1. Al1 In2 P1 Sb2 (#156), neutral vacant In site (site 2 of 4), 48-atom cell, from the pure elements: r²SCAN+D3(BJ)-ATM formation energy E_f 2.74 eV
2. ordered Ga0.875Al0.125As0.25Sb0.75 (#8), neutral vacant Ga site (site 4 of 5), 32-atom cell, from the pure elements: SevenNet-l3i5 (machine-learned potential) formation energy E_f 1.21 eV
3. intermetallic PdSn6Bi2 (#157), neutral vacant Sn site (2-fold site), 27-atom cell, from the pure elements: r²SCAN formation energy E_f 0.10 eV
4. AuAg (P-3m1), neutral Ag vacancy, 36-atom cell, Au-rich: GGA-PBEsol formation energy E_f 0.82 eV